First-principles data

At the r2SCAN+rVV10 level, a free-standing (011) film of 8 cation layers cut from polar orthorhombic (Pca21) HfO2 (polar axis c, bare) (remark: not checked against measurements; includes the effect of the field from its faces' net charge; it may have no barrier to the lower form; only metastable) shows an excess stress per surface in the direction of the 5.22 Å cell edge (positive values tensile) of -2.29 N/m, an excess stress per surface transverse to the 5.22 Å cell edge (positive values tensile) of 2.32 N/m and a magnitude of the excess shear stress per face along the 5.22 Å cell edge of 2.46 N/m.